Relaxed structures from a DFT study of interstitial O near the interface of amorphous HfO2 on amorphous SiO2

They can include metastable forms and reference structures, such as a clean host or a free molecule. Learned potentials proposed many of the starting structures, and made any amorphous part.

A periodic cell (Hf40O151Si35, charge -2), relaxed in r2SCAN:
226
Lattice="11 0 0 0 11 0 0 0 24.3671" pbc="T T T"
O 7.168 3.705 0.03
Si 8.151 2.402 0.151
Hf 8.024 7.389 0.163
O 0.874 8.635 0.431
Hf 3.286 10.77 0.42
O 1.24 3.371 0.579
O 7.218 1.245 0.84
Hf 4.329 7.609 1.022
O 9.444 2.831 1.055
Hf 10.62 4.688 1.11
O 6.253 8.012 1.23
Hf 10.897 10.201 1.248
O 1.513 0.352 1.394
O 8.71 5.815 1.389
O 9.079 8.72 1.417
Hf 7.501 10.174 1.518
O 3.358 9.29 1.944
O 9.315 0.222 2.034
O 3.913 0.838 2.061
Hf 2.398 2.36 2.176
O 0.61 5.933 2.261
O 4.438 3.354 2.441
O 3.449 6.683 2.555
Hf 5.786 1.868 2.654
O 6.031 10.842 2.707
O 7.521 2.94 2.92
O 0.235 8.927 2.883
O 0.488 2.154 3.137
O 2.152 4.101 3.123
Hf 7.889 4.944 3.115
Hf 9.396 1.966 3.166
O 9.831 4.2 3.207
Hf 1.632 7.504 3.308
O 7.669 9.259 3.379
O 5.988 5.508 3.5
Hf 9.391 8.284 3.506
Hf 3.945 4.983 3.669
Hf 3.141 10.524 3.667
O 3.046 1.666 4.237
O 8.289 6.683 4.184
O 1.354 10.856 4.195
Hf 0.481 4.841 4.32
O 8.316 0.586 4.366
O 10.886 6.976 4.477
O 5.758 1.54 4.624
O 2.74 8.603 4.554
O 2.162 5.992 4.749
Hf 6.523 10.324 4.718
Hf 1.121 1.63 5.123
O 9.997 2.305 5.195
O 4.482 10.339 5.159
O 7.627 4.443 5.325
O 6.055 8.331 5.297
O 4.08 3.904 5.442
Hf 6.547 6.366 5.42
O 9.445 9 5.421
O 4.52 6.346 5.543
O 1.404 3.727 5.689
Hf 4.359 1.965 6.023
O 10.216 5.167 6.065
Hf 4.09 8.401 6.11
Hf 9.13 0.217 6.174
O 0.145 0.276 6.289
Hf 9.898 7.174 6.31
Hf 8.989 3.576 6.494
Hf 2.791 5.112 6.599
O 7.183 10.624 6.626
O 2.439 1.541 6.758
O 7.952 6.715 6.963
O 8.329 1.781 7.162
O 0.493 7.898 7.232
O 2.693 9.738 7.37
O 4.839 0.541 7.491
O 5.83 2.81 7.513
O 3.188 6.992 7.48
Hf 0.711 9.919 7.602
O 5.062 8.74 7.899
O 10.985 2.991 8.015
O 1.237 5.435 8.023
O 9.613 10.186 7.973
O 3.305 3.721 8.067
Hf 6.695 0.979 8.178
O 5.656 5.718 8.223
O 8.731 4.206 8.435
Hf 1.788 2.205 8.531
Hf 7.686 5.987 8.87
Hf 1.756 7.251 8.918
Hf 3.983 10.348 8.915
O 0.793 0.426 8.989
Hf 5.084 3.879 9.089
Hf 10.756 4.596 9.183
O 9.68 6.484 9.162
Hf 4.84 7.369 9.321
O 3.324 1.266 9.525
O 0.45 8.818 9.59
O 6.078 10.436 9.56
O 8.365 1.164 9.66
O 3.17 8.575 9.673
O 6.895 7.573 9.786
Hf 9.929 10.89 9.864
O 5.93 2.164 10.034
O 3.413 6.036 9.976
O 6.834 4.593 10.177
O 1.319 3.488 10.309
O 0.866 6.138 10.521
Hf 7.927 2.94 10.587
O 9.016 9.248 10.702
Hf 10.331 7.62 10.834
O 3.973 3.7 10.942
O 9.786 3.72 10.891
Hf 6.995 9.335 10.95
O 5.098 8.328 11.316
O 3.909 10.621 11.302
O 10.585 0.901 11.403
Hf 4.173 1.709 11.366
Hf 2.512 5.031 11.445
Hf 0.206 2.637 11.911
O 8.927 6.592 11.91
O 7.261 10.879 12.145
Si 4.164 9.324 12.212
O 2.337 1.917 12.328
O 7.789 2.445 12.457
O 0.311 7.908 12.518
O 5.378 1.58 12.923
Si 6.94 1.182 13.031
O 0.984 4.378 12.971
O 3.438 5.877 13.02
O 7.222 8.2 12.984
O 2.894 8.717 13.014
Si 8.363 7.057 13.317
O 5.173 9.736 13.459
Si 1.85 1.478 13.84
O 0.34 1.993 13.842
O 1.978 10.905 14.027
Si 0.027 7.648 14.068
O 7.686 5.876 14.191
Si 6.139 8.659 14.156
O 9.636 4.169 14.278
O 9.424 7.827 14.283
Si 0.228 4.608 14.414
Si 4.289 6.029 14.365
O 5.33 7.297 14.43
Si 2.28 9.382 14.368
O 7.401 0.894 14.564
O 5.059 4.609 14.611
O 0.394 6.193 14.637
O 2.837 2.2 14.883
O 0.926 8.697 14.9
Si 8.396 4.775 15.146
O 7.037 9.365 15.316
O 3.355 9.304 15.579
Si 7.663 10.841 15.731
O 7.227 3.814 15.762
O 0.737 3.967 15.808
O 3.449 6.275 15.755
Si 5.61 3.918 15.972
O 9.223 10.924 16.22
O 4.966 2.459 16.302
Si 3.41 2.017 16.375
O 9.136 5.471 16.403
O 0.32 1.495 16.795
O 3.088 0.535 16.907
Si 3.362 9.961 17.05
O 6.87 0.279 17.064
Si 0.917 3.002 17.077
O 5.088 4.844 17.221
Si 4.202 6.216 17.194
Si 10.032 0.702 17.402
O 2.516 2.955 17.355
O 5.297 7.387 17.437
O 4.779 9.885 17.742
Si 8.927 5.753 17.967
O 2.386 9.103 18.008
O 9.171 1.856 18.186
O 7.59 6.562 18.183
Si 6.194 10.398 18.212
O 0.183 3.525 18.428
O 3.109 6.488 18.356
O 10.172 6.614 18.499
Si 6.424 7.539 18.592
O 7.016 9.048 18.575
O 10.451 10.647 18.561
O 8.727 4.372 18.77
Si 9.72 3.14 19.026
Si 2.615 7.882 19.062
O 6.032 0.308 19.513
O 1.22 7.578 19.735
Si 10.666 7.274 19.881
O 5.89 7.109 20.058
Si 9.987 10.281 20.078
O 3.646 8.37 20.224
O 9.92 8.676 20.202
O 8.515 10.857 20.383
O 9.759 2.895 20.634
Si 7.1 0.567 20.683
O 7.284 2.156 20.782
O 10.411 6.233 21.092
Si 4.753 7.579 21.123
O 0.038 10.948 21.119
Si 8.455 2.903 21.606
O 3.995 6.306 21.771
O 6.461 0.027 22.037
O 7.893 4.368 21.963
O 5.475 8.576 22.183
O 1.071 7.548 22.495
Si 0.527 0.322 22.619
Si 10.67 6.661 22.648
O 1.102 1.857 22.655
O 5.283 4.234 22.67
O 2.691 4.107 22.815
Si 3.962 5.151 22.936
O 1.834 10.285 22.944
O 8.703 2.102 23
Si 6.124 9.814 23.023
Si 6.778 4.652 23.121
O 9.451 7.543 23.176
O 6.837 6.194 23.486
Si 1.717 8.653 23.456
Si 2.034 2.83 23.596
O 10.817 5.398 23.648
O 7.467 9.404 23.842
O 10.481 10.941 23.755
O 3.273 8.546 23.857
O 5.143 10.405 24.157
O 3.136 1.866 24.298
O 4.031 5.908 24.351

A periodic cell (Hf40O151Si35, charge -1, net moment 1 μB), relaxed in r2SCAN:
226
Lattice="11 0 0 0 11 0 0 0 24.3671" pbc="T T T"
O 7.173 3.708 0.043
O 4.037 5.912 0.006
Si 8.154 2.401 0.15
Hf 8.04 7.399 0.15
Hf 3.32 10.775 0.41
O 0.902 8.641 0.473
O 1.225 3.361 0.588
O 7.225 1.244 0.84
Hf 4.354 7.61 1.031
O 9.441 2.832 1.067
Hf 10.607 4.684 1.108
O 6.273 8.032 1.238
Hf 10.9 10.197 1.283
O 8.712 5.814 1.388
O 9.085 8.727 1.424
O 1.564 0.31 1.508
Hf 7.494 10.171 1.509
O 9.313 0.222 2.047
O 3.425 9.312 1.967
O 3.944 0.849 2.061
Hf 2.401 2.369 2.178
O 0.578 5.939 2.285
O 4.407 3.348 2.453
O 3.437 6.72 2.576
Hf 5.782 1.871 2.659
O 6.048 10.858 2.715
O 7.514 2.936 2.932
O 0.213 8.906 2.909
O 2.12 4.106 3.13
Hf 7.864 4.942 3.092
Hf 9.38 1.957 3.171
O 0.479 2.139 3.162
O 9.813 4.189 3.225
Hf 1.609 7.495 3.314
O 7.663 9.26 3.382
O 5.963 5.504 3.483
Hf 9.363 8.263 3.516
Hf 3.127 10.529 3.624
Hf 3.92 4.992 3.662
O 1.152 10.933 4.029
O 2.94 1.601 4.204
O 8.256 6.666 4.169
Hf 0.437 4.88 4.323
O 8.302 0.591 4.373
O 10.861 6.97 4.505
O 5.707 1.549 4.633
O 2.596 8.712 4.584
Hf 6.525 10.318 4.717
O 2.147 6.011 4.753
O 4.464 10.31 5.074
Hf 1.086 1.739 5.193
O 9.985 2.288 5.226
O 7.581 4.438 5.323
O 6.035 8.333 5.291
O 4.041 3.905 5.418
Hf 6.53 6.367 5.412
O 9.415 8.975 5.434
O 4.496 6.356 5.532
O 1.373 3.749 5.688
Hf 4.381 2.006 6.08
O 10.182 5.158 6.074
Hf 4.066 8.415 6.104
O 0.209 0.158 6.157
Hf 9.146 0.213 6.167
Hf 9.886 7.174 6.35
Hf 8.936 3.582 6.492
Hf 2.79 5.134 6.605
O 7.204 10.613 6.62
O 2.44 1.565 6.756
O 7.927 6.707 6.959
O 8.334 1.768 7.164
O 0.507 7.896 7.233
O 2.717 9.759 7.34
O 4.854 0.521 7.464
O 5.832 2.803 7.499
O 3.181 6.998 7.48
Hf 0.739 9.905 7.602
O 5.055 8.733 7.87
O 0.003 2.971 8.004
O 3.323 3.718 8.043
O 1.241 5.428 8.012
O 9.651 10.216 7.951
Hf 6.708 0.961 8.179
O 5.647 5.71 8.227
O 8.723 4.194 8.431
Hf 1.803 2.211 8.569
Hf 7.68 5.987 8.874
Hf 1.753 7.239 8.934
Hf 3.996 10.35 8.916
O 0.82 0.426 8.964
Hf 5.089 3.875 9.105
O 9.687 6.487 9.109
Hf 10.753 4.582 9.165
Hf 4.834 7.371 9.31
O 3.36 1.272 9.515
O 6.077 10.425 9.549
O 3.164 8.587 9.648
O 0.45 8.817 9.587
O 8.376 1.148 9.658
O 6.889 7.576 9.771
Hf 9.946 10.881 9.864
O 5.945 2.159 10.019
O 3.401 6.049 9.98
O 6.836 4.588 10.175
O 1.325 3.483 10.303
O 0.85 6.119 10.511
Hf 7.934 2.93 10.582
O 9.014 9.243 10.681
Hf 10.321 7.607 10.824
O 3.978 3.7 10.933
O 9.792 3.718 10.873
Hf 6.995 9.328 10.957
O 5.088 8.328 11.297
O 3.912 10.623 11.297
O 10.624 0.901 11.377
Hf 4.178 1.705 11.383
Hf 2.515 5.031 11.46
Hf 0.205 2.643 11.92
O 8.903 6.586 11.873
O 7.272 10.878 12.132
Si 4.163 9.321 12.209
O 2.345 1.932 12.326
O 7.818 2.436 12.451
O 0.307 7.885 12.498
O 5.402 1.584 12.915
Si 6.963 1.177 13.032
O 0.989 4.381 12.971
O 3.445 5.872 13.022
O 7.217 8.192 12.969
O 2.892 8.712 13.003
Si 8.354 7.041 13.294
O 5.181 9.731 13.445
Si 1.858 1.481 13.841
O 0.343 1.984 13.835
O 2.003 10.908 14.006
Si 0.026 7.644 14.054
O 7.683 5.859 14.167
Si 6.144 8.655 14.154
O 9.646 4.177 14.275
O 9.421 7.809 14.252
Si 0.236 4.615 14.422
Si 4.296 6.025 14.373
O 5.334 7.296 14.429
Si 2.279 9.383 14.359
O 7.426 0.884 14.559
O 5.063 4.605 14.613
O 0.411 6.2 14.637
O 2.842 2.208 14.88
O 0.91 8.715 14.872
Si 8.398 4.776 15.142
O 7.05 9.36 15.305
O 3.348 9.293 15.571
Si 7.681 10.832 15.732
O 7.234 3.811 15.759
O 0.743 3.964 15.809
O 3.456 6.273 15.762
Si 5.616 3.914 15.975
O 9.238 10.911 16.228
O 4.973 2.454 16.299
Si 3.416 2.016 16.374
O 9.13 5.488 16.394
O 0.326 1.492 16.796
O 3.087 0.53 16.891
Si 3.365 9.958 17.041
O 6.883 0.273 17.059
Si 0.924 2.998 17.08
O 5.094 4.838 17.224
Si 4.207 6.21 17.203
Si 10.042 0.697 17.409
O 2.523 2.952 17.355
O 5.301 7.381 17.452
O 4.789 9.886 17.719
Si 8.934 5.755 17.964
O 2.396 9.101 18.006
O 9.177 1.85 18.188
O 7.604 6.569 18.199
Si 6.197 10.399 18.207
O 0.188 3.523 18.429
O 3.109 6.484 18.363
O 10.186 6.602 18.503
Si 6.43 7.538 18.605
O 7.013 9.05 18.587
O 10.465 10.651 18.578
O 8.731 4.368 18.757
Si 9.723 3.138 19.021
Si 2.621 7.883 19.063
O 6.034 0.316 19.504
O 1.225 7.595 19.745
Si 10.674 7.274 19.88
O 5.9 7.106 20.074
Si 9.986 10.274 20.087
O 3.654 8.369 20.227
O 9.913 8.668 20.203
O 8.517 10.86 20.391
O 9.76 2.9 20.633
Si 7.099 0.571 20.675
O 7.282 2.159 20.789
O 10.436 6.236 21.101
Si 4.757 7.578 21.128
O 0.03 10.922 21.153
Si 8.458 2.906 21.604
O 3.997 6.314 21.793
O 6.455 0.029 22.03
O 7.897 4.37 21.974
O 5.47 8.575 22.2
O 1.096 7.551 22.526
Si 0.535 0.327 22.634
O 1.103 1.865 22.649
O 5.285 4.237 22.691
Si 10.693 6.663 22.652
O 2.694 4.113 22.841
O 8.712 2.107 23.003
Si 3.966 5.157 22.952
Si 6.137 9.815 23.016
O 1.848 10.296 22.981
Si 6.783 4.653 23.13
O 9.479 7.55 23.185
O 6.843 6.196 23.502
Si 1.732 8.659 23.486
Si 2.023 2.835 23.599
O 10.829 5.401 23.659
O 7.484 9.403 23.83
O 10.52 10.969 23.808
O 3.291 8.569 23.891
O 5.177 10.412 24.174
O 3.109 1.853 24.314

A periodic cell (Hf40O151Si35, charge -1, net moment 1 μB), relaxed in r2SCAN:
226
Lattice="11 0 0 0 11 0 0 0 24.3671" pbc="T T T"
O 7.092 3.776 0.1
Si 7.99 2.411 0.217
Hf 8.087 7.394 0.156
O 0.649 8.775 0.278
Hf 3.212 10.791 0.316
O 1.209 3.309 0.547
O 6.918 1.322 0.875
Hf 4.341 7.655 0.916
O 9.336 2.834 1.079
Hf 10.61 4.663 1.107
O 6.265 8.04 1.268
Hf 10.754 10.293 1.255
O 1.516 0.323 1.361
O 8.755 5.814 1.383
O 9.028 8.789 1.417
Hf 7.19 10.069 1.492
O 8.891 0.341 1.723
O 3.945 0.9 1.906
O 3.36 9.269 1.916
Hf 2.308 2.27 2.117
O 0.658 5.898 2.254
O 4.414 3.349 2.435
O 3.527 6.706 2.493
Hf 5.761 1.921 2.704
O 0.4 8.863 2.716
O 5.756 10.742 2.894
O 7.485 2.983 2.962
Hf 9.349 1.861 3.12
O 0.423 2.109 3.108
Hf 7.942 4.987 3.129
O 2.135 3.996 3.172
O 9.853 4.185 3.227
Hf 1.767 7.576 3.264
O 7.629 9.291 3.348
O 10.126 10.749 3.274
O 6.023 5.495 3.538
Hf 9.501 8.518 3.494
Hf 3.661 10.494 3.537
Hf 3.955 4.979 3.616
O 2.578 1.118 3.976
Hf 0.47 4.985 4.242
O 8.367 6.747 4.223
O 8.047 0.723 4.401
O 10.946 7.104 4.428
O 2.746 8.805 4.524
O 5.417 1.63 4.662
O 2.225 6.04 4.703
Hf 6.609 10.233 4.834
Hf 1.098 1.868 5.119
O 9.983 2.225 5.211
O 4.617 10.233 5.256
O 4.002 3.904 5.36
O 7.662 4.445 5.364
O 6.142 8.268 5.386
O 9.382 9.083 5.449
Hf 6.593 6.316 5.463
O 4.548 6.329 5.56
O 1.353 3.801 5.662
O 0.333 0.107 5.82
Hf 9.203 0.294 6.045
O 10.236 5.209 5.987
Hf 4.145 8.378 6.132
Hf 9.869 7.201 6.211
Hf 4.495 2.185 6.351
Hf 9.037 3.592 6.508
Hf 2.818 5.155 6.568
O 2.497 1.624 6.678
O 7.298 10.627 6.699
O 8.025 6.72 6.991
O 8.397 1.796 7.165
O 0.478 7.943 7.172
O 2.757 9.702 7.396
Hf 0.781 9.976 7.38
O 3.205 6.996 7.467
O 4.92 0.549 7.562
O 5.959 2.869 7.622
O 9.764 10.361 7.832
O 5.097 8.735 7.908
O 0.062 3.007 7.967
O 3.451 3.679 7.96
O 1.295 5.452 8.004
Hf 6.809 0.949 8.231
O 5.774 5.738 8.2
O 8.818 4.228 8.427
Hf 1.861 2.211 8.53
O 0.904 0.436 8.792
Hf 1.729 7.34 8.82
Hf 7.772 5.999 8.895
Hf 4.037 10.322 8.952
Hf 5.12 3.99 9.241
Hf 10.828 4.592 9.18
O 9.779 6.467 9.219
Hf 4.917 7.349 9.343
O 3.369 1.26 9.524
O 0.443 8.899 9.553
O 6.13 10.42 9.601
O 8.442 1.121 9.682
O 3.202 8.48 9.69
O 6.968 7.58 9.801
Hf 10.075 10.826 9.785
O 3.714 5.821 9.942
O 5.975 2.186 10.09
O 6.914 4.604 10.203
O 1.393 3.512 10.277
O 1.037 6.219 10.488
Hf 7.976 2.901 10.608
O 9.081 9.254 10.672
O 9.848 3.694 10.869
Hf 10.403 7.637 10.857
O 4.007 3.645 11.026
Hf 7.069 9.328 10.99
O 10.795 0.892 11.239
O 5.15 8.306 11.311
O 3.926 10.575 11.271
Hf 4.221 1.665 11.391
Hf 2.585 5.05 11.446
Hf 0.276 2.628 11.894
O 8.98 6.622 11.907
Si 4.2 9.29 12.204
O 7.34 10.868 12.181
O 2.378 1.889 12.334
O 7.853 2.425 12.475
O 0.362 7.881 12.547
O 5.428 1.548 12.934
O 1.032 4.359 12.978
O 3.482 5.91 12.999
O 7.268 8.2 13.002
O 2.93 8.696 13.007
Si 6.992 1.169 13.06
Si 8.406 7.05 13.328
O 5.214 9.726 13.432
Si 1.862 1.449 13.838
O 0.341 1.946 13.799
O 1.993 10.877 14.016
Si 0.071 7.616 14.1
O 7.715 5.86 14.174
Si 6.169 8.659 14.165
O 9.653 4.158 14.264
O 9.468 7.803 14.303
Si 0.249 4.574 14.425
Si 4.314 6.038 14.363
O 5.364 7.296 14.434
Si 2.317 9.361 14.365
O 7.418 0.905 14.599
O 5.06 4.607 14.598
O 0.432 6.157 14.657
O 2.812 2.198 14.892
O 0.978 8.664 14.92
Si 8.408 4.753 15.14
O 7.042 9.371 15.332
O 3.408 9.307 15.558
O 7.22 3.807 15.748
O 3.447 6.285 15.732
O 0.709 3.91 15.827
Si 7.658 10.846 15.766
Si 5.602 3.917 15.966
O 9.213 10.921 16.248
O 4.947 2.465 16.298
Si 3.392 2.019 16.385
O 9.139 5.435 16.408
O 3.079 0.528 16.892
O 0.299 1.462 16.863
Si 3.363 9.959 17.033
O 6.853 0.287 17.09
Si 0.889 2.975 17.125
O 5.069 4.848 17.206
Si 4.175 6.216 17.185
O 2.494 2.94 17.378
O 5.258 7.393 17.444
Si 9.993 0.686 17.454
O 4.765 9.879 17.75
Si 8.899 5.74 17.966
O 2.36 9.096 17.955
O 7.547 6.54 18.141
O 9.136 1.847 18.233
Si 6.174 10.394 18.229
O 3.059 6.481 18.329
O 0.151 3.503 18.477
O 10.123 6.628 18.497
Si 6.407 7.538 18.576
O 7.009 9.043 18.562
O 10.337 10.6 18.606
O 8.704 4.375 18.796
Si 2.572 7.886 19.022
Si 9.678 3.132 19.076
O 5.97 0.282 19.539
O 1.172 7.625 19.703
Si 10.631 7.271 19.88
O 5.884 7.129 20.055
Si 9.875 10.248 20.124
O 3.615 8.375 20.176
O 9.851 8.641 20.262
O 8.401 10.805 20.476
Si 6.995 0.55 20.74
O 9.66 2.88 20.688
O 7.183 2.14 20.827
O 10.434 6.188 21.071
Si 4.704 7.572 21.079
O 10.923 10.958 21.131
Si 8.349 2.892 21.656
O 3.938 6.292 21.694
O 7.833 4.377 22.014
O 6.292 0.019 22.082
O 5.372 8.538 22.211
O 1.033 1.937 22.539
O 1.079 7.525 22.468
Si 0.454 0.405 22.589
Si 10.698 6.613 22.623
O 5.24 4.272 22.69
O 2.638 4.137 22.788
Si 3.904 5.176 22.887
O 1.767 10.356 22.872
Si 6.079 9.751 23.033
O 8.52 2.085 23.063
O 9.462 7.479 23.15
Si 6.724 4.696 23.17
Si 1.6 8.726 23.393
Si 1.983 2.837 23.516
O 6.793 6.241 23.545
O 10.848 5.368 23.648
O 10.453 0.14 23.787
O 7.462 9.353 23.781
O 3.148 8.642 23.858
O 3.081 1.813 24.136
O 3.956 5.979 24.28
O 5.191 10.218 24.327

A periodic cell (Hf40O151Si35, charge -1, net moment 1 μB), relaxed in r2SCAN:
226
Lattice="11 0 0 0 11 0 0 0 24.3671" pbc="T T T"
O 7.037 3.712 0.051
Hf 8.047 7.364 0.145
Si 7.986 2.387 0.175
Hf 3.337 10.781 0.207
O 1.236 3.267 0.562
O 0.803 8.759 0.565
O 7.011 1.278 0.904
Hf 4.327 7.611 0.912
O 9.307 2.813 1.053
O 1.661 0.278 1.231
Hf 10.617 4.613 1.16
O 6.245 8.003 1.204
O 9.031 8.711 1.402
Hf 10.829 10.431 1.407
O 8.714 5.837 1.462
Hf 7.263 10.091 1.477
O 3.996 0.908 1.854
O 3.484 9.303 1.862
O 8.989 0.142 1.972
Hf 2.222 2.094 2.092
O 0.67 5.865 2.295
O 4.142 3.389 2.521
O 3.437 6.713 2.481
Hf 5.651 1.97 2.679
O 0.15 1.359 2.828
O 5.866 10.821 2.925
O 7.379 3.018 2.955
O 0.195 9.111 2.993
Hf 9.23 1.891 3.097
O 9.817 4.164 3.177
Hf 7.902 4.983 3.184
Hf 1.618 7.615 3.249
O 7.527 9.12 3.288
O 1.48 3.425 3.433
Hf 9.324 8.263 3.415
Hf 3.759 10.46 3.499
O 5.977 5.495 3.622
Hf 4.011 5.093 3.685
O 2.535 0.984 3.895
O 8.339 6.646 4.304
O 8.226 0.579 4.385
Hf 0.384 4.942 4.363
O 10.917 7.094 4.426
O 2.785 8.758 4.446
O 5.371 1.712 4.608
O 2.179 5.957 4.606
Hf 6.733 10.09 4.868
Hf 1.088 1.902 5.015
O 9.968 2.414 5.029
O 4.734 10.174 5.206
O 3.897 3.897 5.325
O 9.217 9.05 5.313
O 0.313 10.843 5.319
O 7.649 4.418 5.446
O 6.18 8.164 5.46
O 4.484 6.3 5.562
Hf 6.556 6.214 5.706
O 1.286 3.821 5.87
O 10.193 5.306 6.041
Hf 9.269 0.342 6.113
Hf 4.145 8.372 6.124
Hf 4.509 2.221 6.332
Hf 9.87 7.33 6.251
O 2.564 1.562 6.556
Hf 9.095 3.623 6.569
Hf 2.758 5.151 6.61
O 7.367 10.632 6.725
O 0.147 1.235 6.824
O 8.373 1.849 7.122
O 8.075 6.79 7.056
O 0.499 8.119 7.136
Hf 0.882 10.197 7.185
O 2.808 9.711 7.298
O 4.938 0.553 7.508
O 3.184 7.023 7.471
O 5.947 2.898 7.614
O 9.866 10.229 7.783
O 3.412 3.684 7.929
O 5.096 8.762 7.884
O 1.236 5.557 8.016
O 5.835 5.771 8.04
O 0.007 3.109 8.128
Hf 6.801 0.967 8.228
Hf 1.78 2.157 8.368
O 8.803 4.253 8.486
Hf 1.663 7.449 8.787
O 1.089 0.297 8.902
Hf 7.782 6.025 8.937
Hf 4.008 10.373 8.914
Hf 5.112 3.991 9.238
Hf 10.848 4.677 9.296
O 9.77 6.514 9.274
Hf 4.89 7.376 9.308
O 3.386 1.35 9.448
O 8.456 1.093 9.626
O 3.184 8.51 9.648
O 6.086 10.447 9.594
O 0.414 8.896 9.683
O 6.923 7.589 9.807
Hf 10.161 10.724 9.755
O 3.801 5.783 9.919
O 5.988 2.195 10.055
O 6.872 4.617 10.177
O 1.412 3.552 10.306
Hf 8 2.893 10.546
O 1.069 6.267 10.498
O 9.055 9.243 10.685
O 9.84 3.73 10.918
Hf 10.395 7.638 10.934
O 4.022 3.65 11.038
Hf 7.044 9.349 10.979
O 10.747 0.916 11.174
O 3.868 10.588 11.233
O 5.11 8.326 11.284
Hf 4.195 1.669 11.355
Hf 2.601 5.056 11.432
Hf 0.286 2.624 11.868
O 8.957 6.605 11.95
Si 4.158 9.309 12.175
O 7.329 10.867 12.179
O 2.371 1.863 12.325
O 7.845 2.424 12.415
O 0.358 7.867 12.613
O 5.418 1.553 12.893
Si 6.985 1.186 13.03
O 1.021 4.365 12.977
O 3.471 5.908 13.01
O 7.246 8.204 12.996
O 2.9 8.708 12.995
Si 8.378 7.056 13.36
O 5.183 9.743 13.396
Si 1.843 1.432 13.827
O 0.328 1.944 13.775
O 1.932 10.86 14.021
Si 6.137 8.68 14.141
O 7.689 5.875 14.219
Si 0.047 7.601 14.159
O 9.631 4.16 14.274
O 9.442 7.808 14.339
Si 0.232 4.561 14.421
Si 4.307 6.045 14.371
O 5.335 7.319 14.423
Si 2.289 9.35 14.365
O 7.422 0.933 14.575
O 5.064 4.62 14.61
O 0.405 6.139 14.7
O 2.804 2.164 14.883
O 0.972 8.644 14.968
Si 8.399 4.758 15.161
O 7.011 9.4 15.303
O 3.395 9.309 15.547
Si 7.64 10.866 15.742
O 7.218 3.804 15.767
O 0.698 3.876 15.812
O 3.458 6.287 15.754
Si 5.6 3.911 15.971
O 4.944 2.455 16.278
O 9.19 10.905 16.256
Si 3.393 2.004 16.373
O 9.138 5.437 16.428
O 3.096 0.519 16.907
O 0.299 1.432 16.853
Si 3.357 9.945 17.028
O 6.822 0.297 17.063
Si 0.889 2.947 17.108
O 5.063 4.821 17.225
Si 4.2 6.208 17.199
O 2.493 2.925 17.363
O 5.323 7.351 17.437
Si 9.996 0.659 17.453
O 4.766 9.829 17.728
Si 8.943 5.725 17.992
O 2.356 9.093 17.965
O 9.139 1.819 18.232
O 7.631 6.57 18.224
Si 6.163 10.384 18.199
O 3.099 6.5 18.353
O 0.158 3.473 18.465
O 10.211 6.556 18.528
Si 6.443 7.536 18.59
O 7.018 9.052 18.551
O 10.371 10.589 18.616
O 8.715 4.349 18.798
Si 2.599 7.899 19.044
Si 9.689 3.104 19.067
O 5.955 0.273 19.51
O 1.219 7.622 19.771
Si 10.68 7.237 19.907
O 5.897 7.128 20.062
Si 9.884 10.211 20.122
O 3.65 8.404 20.184
O 9.866 8.601 20.244
O 8.402 10.77 20.425
Si 7.007 0.528 20.691
O 9.684 2.856 20.679
O 7.204 2.116 20.784
O 10.492 6.167 21.113
Si 4.72 7.575 21.085
O 10.884 10.905 21.193
Si 8.361 2.864 21.627
O 3.927 6.302 21.691
O 7.821 4.34 21.986
O 6.331 10.997 22.045
O 5.41 8.522 22.223
O 0.983 1.884 22.596
O 5.207 4.248 22.635
O 1.041 7.519 22.634
Si 0.421 0.344 22.651
Si 10.676 6.585 22.676
O 2.598 4.125 22.762
Si 3.877 5.158 22.861
O 1.727 10.296 22.939
O 8.534 2.053 23.032
Si 6.148 9.738 23.01
Si 6.694 4.653 23.124
O 9.43 7.457 23.144
Si 1.991 2.805 23.5
O 6.779 6.186 23.523
Si 1.594 8.701 23.555
O 10.792 5.337 23.704
O 3.194 8.631 23.842
O 7.522 9.343 23.767
O 10.445 0.051 23.873
O 3.14 1.789 24.025
O 3.933 5.931 24.27
O 5.292 10.262 24.298
